First-principles data

Task: estimate the r2SCAN+rVV10 result for CdIn3AsSe4 (R3m).
Answer: formation enthalpy -0.61 eV/atom

Q: What does HSE06 hybrid DFT give for TlPbTa3O7(TeO3)F2 (P2_12_12_1)?
A: The theoretical smallest direct band-gap energy E_g,dir is 4.75 eV.

Q: What does r2SCAN+U give for K2NiF5 (P2_12_12_1)?
A: The atomic volume is 14.2 Å3/atom.

Q: What does Boltzmann equation in PET-MAD, on a structure that the potential relaxed and DFT didn't give for Pb2SnO4 (Pbam) (temperature: 300)?
A: The mean lattice thermal conductivity κ_L at 300 K (BTE, machine learning potential) is 2.35 W m⁻¹ K⁻¹, the κ_L along the highest-κ_L direction (BTE, MLIP, 300 K) is 2.80 W m⁻¹ K⁻¹, the lowest directional lattice thermal conductivity at 300 K from the Boltzmann transport equation with a machine-learning interatomic potential is 2.07 W m⁻¹ K⁻¹, the ratio of largest to smallest principal lattice thermal conductivity at 300 K from the phonon Boltzmann equation with a machine-learnt potential is 1.35, the average isotopically pure lattice thermal conductivity at 300 K (BTE, machine-learning potential) is 2.37 W m⁻¹ K⁻¹ and the avg. phonon linewidth/frequency (300 K, BTE, ML potential) is 2.92 %.

Task: estimate the Boltzmann equation in the hybrid HSE06 result for chalcopyrite MgSiP2 (I-42d) (temperature: 300).
Answer: average lattice thermal conductivity at 300 K from the Boltzmann transport equation (HSE06) 26.11 W m⁻¹ K⁻¹, lattice thermal conductivity along the least conductive direction at 300 K (BTE, HSE06) 25.37 W m⁻¹ K⁻¹, max-to-min anisotropy ratio of the phonon thermal conductivity at 300 K from HSE06 BTE calculations 1.04, mean relative phonon linewidth at 300 K (BTE, HSE06) 0.59 % and fractional contribution of the wave-like channel to κ_ph at T = 300 K (BTE, HSE06 force constants) 0.86 %

Task: estimate the DFT (PBEsol) result for ordered PdSb0.25As0.75 (P-6m2).
Answer: formation enthalpy -0.33 eV/atom

Q: What does DFT (PBEsol) give for HfTaC2 (R-3m)?
A: The ρ(300 K) for 8 nm × 8 nm wire is 27.9 μΩ·cm.

Task: estimate the r2SCAN meta-GGA result for ScZr2 (Immm).
Answer: formation enthalpy 0.06 eV/atom